Ca<sub>2</sub>Zn<sub>4</sub>Ga<sub>3</sub>Al intermetallic in P-4m2, #115
functional: r²SCAN
mean interband ε2 from 800 to 2500 nm: 17

SrCuPdF6 in P312
functional: r²SCAN
nearest neighbours (Cu–F): 2.03 Å
nearest neighbours (Pd–F): 2.17 Å
nearest neighbours (Sr–F): 2.44 Å

BiCuIrO5 in P-1
functional: r2SCAN+U
mean Bader basin volume (Bi): 16.6 Å³
mean Bader basin volume (Cu): 10.4 Å³
mean Bader basin volume (Ir): 11.8 Å³
mean Bader basin volume (O): 11.4 Å³

FrCaH<sub>3</sub> (francium calcium hydride) in Pm-3m, #221
functional: r²SCAN
r2SCAN gap without the coupling: 3.38 eV

Y3Ni2Ge7 in Cmmm
functional: r²SCAN
interband ε2 (3 eV): 15
interband ε2 (5 eV): 8.8

SrZnUO<sub>5</sub> (strontium zinc uranium oxide) in C2/c, #15
functional: HSE
calculated band gap: 3.7 eV

Y<sub>3</sub>Pd<sub>7</sub>P<sub>4</sub> (yttrium palladium phosphide) in C2/m, #12
functional: r²SCAN
interband ε2 (3 eV): 12
interband ε2 (5 eV): 7.0

NaMgCrCl<sub>6</sub> (sodium magnesium chromium chloride) in P-31c, #163
functional: r2SCAN+U
effective density of valence states at 300 K: 5.3e+20 per cm³
distance to the next valence band of its spin: 0.00 eV
distance to the valence top of the other spin: 0.29 eV

AgRhSnS<sub>3</sub> (silver rhodium tin sulfide) in Cmcm, #63
functional: HSE
calculated band gap: 0.2 eV

ZrAgZn intermetallic in P-6m2, #187
functional: r²SCAN
field gradient Vzz (Zn): 6.16 ×10²¹ V/m²
field gradient's asymmetry (Zn): 0.00
quadrupole coupling size (Zn): 18.2 MHz
highest NQR line (Zn): 5.45 MHz

Nb<sub>2</sub>AuAl intermetallic in P4/mmm, #123
functional: r²SCAN
mean Bader charge (Nb): 0.62 e
mean Bader charge (Au): -2.04 e
mean Bader charge (Al): 0.80 e

CaMn5Br12 in C2/m
functional: r2SCAN+U+rVV10
magnetisation: 0.12 T

V<sub>5</sub>Mo intermetallic in P-3m1, #164
functional: r²SCAN
calculated band gap: 0.0 eV

Ti<sub>6</sub>In<sub>2</sub>C (titanium indium carbide) in Fm-3m, #225
functional: r²SCAN
wavelength (dip in reflectance): 690 nm
reflectance (dip in reflectance): 51 %

Sr<sub>3</sub>Au<sub>4</sub>Sb<sub>2</sub> (strontium gold antimonide) in C2/m, #12
functional: r2SCAN+rVV10
remark: metallic, and in good metals electrons carry most of the heat
bulk over shear modulus: 2.10
longitudinal sound speed: 3.29 km/s
transverse sound speed: 1.77 km/s
mean sound speed: 1.98 km/s
Debye temperature: 197 K
minimum lattice thermal conductivity: 0.43 W/(m K)

Mg<sub>4</sub>Au<sub>2</sub>In intermetallic in R-3m, #166
functional: r²SCAN
reflectance (450 nm): 79 %
reflectance (550 nm): 78 %
reflectance (633 nm): 74 %
reflectance (650 nm): 72 %